First-principles data

[HSE06 with spin–orbit coupling] F1 O2 V1 (space group Pnma), p-type transport: Seebeck coefficient at 600 K and a carrier concentration of 1e+18 cm⁻³ = 773 μV/K, Seebeck coefficient at 600 K and a carrier concentration of 1e+19 cm⁻³ = 575 μV/K, Seebeck coefficient at 600 K and a carrier concentration of 1e+20 cm⁻³ = 376 μV/K, Seebeck coefficient at 600 K and a carrier concentration of 1e+21 cm⁻³ = 180 μV/K